BeCN2 in Pna21 | DFT-r2SCAN | theoretical min. direct gap: 6.20 eV